{"formula": "ZrSeTe", "sg": "P-6m2", "xc": "rSCAN", "N(E) within ~0.4 eV of EF [states/eV per atom]": 0.422}
{"formula": "YSc2N3", "sg": "P-3m1", "xc": "LDA", "N(E) within ~0.4 eV of EF [states/eV per atom]": 0.044}
{"formula": "CoPdTe4", "sg": "P2/m", "case": "neutral B(i) defect, under -1.6% of biaxial strain in the (001) plane ({10-10} on the underlying hexagonal axes), 24-atom cell", "xc": "LDA", "N(E) within ~0.4 eV of EF [states/eV per atom]": 0.481}
{"formula": "TaWCo6", "sg": "P4/mmm", "case": "under -3.6% of biaxial strain in the (001) plane", "xc": "PBEsol", "N(E) within ~0.4 eV of EF [states/eV per atom]": 0.891}
{"formula": "Nb4AsP3", "sg": "C2", "case": "O(P) defect (site 2 of 2), 8.33% O", "xc": "r2SCAN", "N(E) within ~0.4 eV of EF [states/eV per atom]": 0.272}
{"formula": "Mo2Si3C5", "sg": "R3m", "xc": "PBE", "N(E) within ~0.4 eV of EF [states/eV per atom]": 0.351}
{"formula": "WMoN2", "sg": "P3m1", "case": "neutral V(W) defect (site 1 of 2), 32-atom cell", "xc": "PW91", "N(E) within ~0.4 eV of EF [states/eV per atom]": 0.356}
{"formula": "YCI", "case": "atomically thin sheet", "xc": "r2SCAN", "N(E) within ~0.4 eV of EF [states/eV per atom]": 0.249}
{"formula": "TaMoS4", "sg": "P-6m2", "case": "Sb(Ta) defect, 8.33% Sb", "xc": "PBE+D3(BJ)", "N(E) within ~0.4 eV of EF [states/eV per atom]": 0.251}
{"formula": "hexagonal NiTe", "case": "neutral Te(Ni) defect, under +0.5% of biaxial strain in the (0001) plane, 32-atom cell", "xc": "PBEsol", "N(E) within ~0.4 eV of EF [states/eV per atom]": 0.605}
{"formula": "MoCoAl10", "sg": "R-3", "case": "Zn(Al) defect (next to 9 Al and 3 Co), 2.5% Zn", "xc": "r2SCAN", "N(E) within ~0.4 eV of EF [states/eV per atom]": 0.420}
{"formula": "SrAl2Si2", "sg": "P-3m1", "xc": "revPBE+D3(BJ)", "N(E) within ~0.4 eV of EF [states/eV per atom]": 0.139}
{"formula": "Li3Mg2", "sg": "P3m1", "xc": "PBEsol", "N(E) within ~0.4 eV of EF [states/eV per atom]": 0.453}
{"formula": "WGe2", "sg": "I4/mmm", "xc": "r2SCAN", "N(E) within ~0.4 eV of EF [states/eV per atom]": 0.232}
{"formula": "TaSiC2", "sg": "P3m1", "case": "neutral Si vacancy (site 1 of 3), 36-atom cell", "xc": "rVV10", "N(E) within ~0.4 eV of EF [states/eV per atom]": 0.324}
{"formula": "Ge7C", "sg": "P3m1", "case": "Ga(Ge) defect (site 5 of 7), 14.3% Ga", "xc": "TPSS", "N(E) within ~0.4 eV of EF [states/eV per atom]": 0.200}
{"formula": "TiMoS3Te", "sg": "P3m1", "case": "neutral V(S) defect (site 1 of 3), 24-atom cell", "xc": "PBE+D3(BJ)", "N(E) within ~0.4 eV of EF [states/eV per atom]": 0.311, "largest local spin magnetic moment μ_spin [μB]": 0.000}
{"formula": "Li3Ag", "sg": "Fm-3m", "case": "neutral V(Ag) defect, 32-atom cell", "xc": "optB88-vdW", "N(E) within ~0.4 eV of EF [states/eV per atom]": 0.351}
{"formula": "Sr2CaHg3", "sg": "P-3m1", "xc": "PBEsol", "N(E) within ~0.4 eV of EF [states/eV per atom]": 0.638, "unscreened plasma energy averaged over polarisation directions [eV]": 4.863, "ωp (basal plane) [eV]": 4.844, "intraband plasma frequency ωp (E ∥ c) [eV]": 4.901, "mean ρ0 × λ over crystal directions [10⁻¹⁶ Ω m²]": 14.26, "bulk resistivity × MFP, basal plane [10⁻¹⁶ Ω m²]": 14.40}
{"formula": "Si7C3", "sg": "Cm", "case": "neutral V(Si) defect (site 7 of 7), 30-atom cell", "xc": "PBE", "N(E) within ~0.4 eV of EF [states/eV per atom]": 0.190}
{"formula": "Ti2GeSi3", "sg": "C222", "case": "neutral Ge(Ti) defect (site 1 of 3), 24-atom cell", "xc": "r2SCAN", "N(E) within ~0.4 eV of EF [states/eV per atom]": 0.362}
{"formula": "InBi", "sg": "P4/nmm", "case": "Sn(Bi) defect, 25% Sn", "xc": "revPBE", "N(E) within ~0.4 eV of EF [states/eV per atom]": 0.430}
{"formula": "TiSTe", "case": "neutral V(Ti) defect in a sheet, under +3% of biaxial strain in its plane, 36-atom cell", "xc": "PBEsol", "remark": "doubtful", "N(E) within ~0.4 eV of EF [states/eV per atom]": 0.305}
{"formula": "B2 CoAl", "sg": "Pm-3m", "case": "Ni(Co) defect, 25% Ni", "xc": "PBEsol", "N(E) within ~0.4 eV of EF [states/eV per atom]": 0.532, "near-EF spin polarization [%]": 12.37, "cell spin magnetic moment [μB]": 0.711, "largest local spin magnetic moment μ_spin [μB]": 0.232}
{"formula": "SnC3Si12", "sg": "P3m1", "xc": "PBE", "N(E) within ~0.4 eV of EF [states/eV per atom]": 0.138}
{"formula": "beta-Sn", "sg": "I41/amd", "xc": "PBE", "N(E) within ~0.4 eV of EF [states/eV per atom]": 0.475}
{"formula": "bcc Fe", "case": "Mn(Fe) defect, 1 in 32", "xc": "PBEsol", "N(E) within ~0.4 eV of EF [states/eV per atom]": 0.952, "near-EF spin polarization [%]": 36.72, "cell spin magnetic moment [μB]": 66.11, "largest local spin magnetic moment μ_spin [μB]": 2.293}
{"formula": "Co2Cu", "sg": "P-3m1", "case": "Fe(Co) defect (site 1 of 4), 12.5% Fe", "xc": "PBE", "N(E) within ~0.4 eV of EF [states/eV per atom]": 0.838, "near-EF spin polarization [%]": -54.98, "cell spin magnetic moment [μB]": 13.51, "largest local spin magnetic moment μ_spin [μB]": 2.330}
{"formula": "CoNiAs2(001)", "sg": "Pnnm", "case": "5.4 Å film", "xc": "PBEsol", "N(E) within ~0.4 eV of EF [states/eV per atom]": 0.822}
{"formula": "PtZnGa2Al2", "sg": "R3m", "xc": "PW91", "N(E) within ~0.4 eV of EF [states/eV per atom]": 0.321}
{"formula": "NbW2MoS8", "sg": "P-6m2", "case": "neutral Nb interstitial, 36-atom cell", "xc": "GFN1-xTB (tight binding)", "N(E) within ~0.4 eV of EF [states/eV per atom]": 0.453}
{"formula": "Au", "sg": "Fm-3m", "xc": "SCAN", "N(E) within ~0.4 eV of EF [states/eV per atom]": 0.294}